First-principles data

We ran EAM (force field) on γ-TiAl (P4/mmm) (-1% uniaxial strain along [001]) and found that its volume is 16.7 Å^3/atom.

When SrYGa (#139) is calculated with r²SCAN, the volume is 32.2 Å^3/atom.